DFT results

compound; case; method; result
intermediate in the aqueous cleavage of the Si-Si bond of Si(SiH3)F2-SiH3 (a cluster model of silicon) by water; "4 further explicit waters, in pure water, associative path; at this point: adduct"; ωB97M-V/SMD//B3LYP-D4; "Wiberg index of the scissile Si–Si bond to the leaving group 0.92; central Si atomic charge (IAO) 1.17 e; partial charge on the leaving silicon from intrinsic atomic orbital analysis 0.31 e; Wiberg bond index of the newly formed Si–O bond 0.66"
intermediate in the aqueous oxidation of the Si-Si bond of SiH(SiH3)(OH)-SiH3 (a cluster model of silicon) by H2O2 with F⁻; "3 further explicit waters, etchant at 1 mol/L, its parts already together, multistep oxidation; at this point: adduct"; ωB97M-V/SMD//B3LYP-D4; "Wiberg index of the scissile Si–Si bond to the leaving group 0.93; central Si atomic charge (IAO) 0.71 e; partial charge on the leaving silicon from intrinsic atomic orbital analysis 0.32 e"
the second transition state in the aqueous cleavage of the Si-Si bond of Si(OH)F-Si on an edge of a ten-atom cage cut from silicon and capped with H, as on a (100) face (a cluster model of silicon) by F⁻ with NH4⁺; "3 further explicit waters, etchant at 1 mol/L, its parts already together, associative path; at this point: Si-Si breaks"; ωB97M-V/SMD//B3LYP-D4; "Wiberg index of the scissile Si–Si bond to the leaving group 0.10; central Si atomic charge (IAO) 1.61 e; partial charge on the leaving silicon from intrinsic atomic orbital analysis -0.42 e"
second transition state in the aqueous oxidation of the Si-Si bond of SiH2(OH)-SiH3 (a cluster model of silicon) by peracetic acid with HF; "3 further explicit waters, etchant at 1 mol/L, its parts already together, multistep oxidation; at this point: Si-O forms, Si-Si breaks, O-O breaks and 3 H transfers"; ωB97M-V/SMD//B3LYP-D4; "Wiberg index of the scissile Si–Si bond to the leaving group 0.79; central Si atomic charge (IAO) 0.99 e; partial charge on the leaving silicon from intrinsic atomic orbital analysis 0.31 e"
aqueous SiF3-SiH(SiH3)2; before any attack on the bond shown by the dash; ωB97M-V/SMD//B3LYP-D4; "Wiberg index of the scissile Si–Si bond to the leaving group 0.93; central Si atomic charge (IAO) 1.71 e; partial charge on the leaving silicon from intrinsic atomic orbital analysis -0.08 e; orbital energy of the HOMO -10.146 eV; ε_LUMO (orbital may be diffuse) 0.851 eV"
the third transition state in the aqueous cleavage of the Si-Si bond of SiF3-Si(GeH3)3 (a cluster model of SiGe) by OH⁻; "3 further explicit waters, etchant at 1 mol/L, associative path; at this point: Si-Si breaks"; ωB97M-V/SMD//B3LYP-D4; "Wiberg index of the scissile Si–Si bond to the leaving group 0.14; central Si atomic charge (IAO) 1.97 e; partial charge on the leaving silicon from intrinsic atomic orbital analysis -0.33 e"
transition state in the aqueous oxidation of the Si-Si bond of SiH3-SiH3 (a cluster model of silicon) by H2O2; "no further explicit waters, etchant at 1 mol/L, one-step oxidation; at this point: 2 Si-O bonds form, Si-Si breaks and O-O breaks"; ωB97M-V/SMD//B3LYP-D4; "Wiberg index of the scissile Si–Si bond to the leaving group 0.94; central Si atomic charge (IAO) 0.49 e; partial charge on the leaving silicon from intrinsic atomic orbital analysis 0.36 e; WBI of the forming Si–O bond 0.25"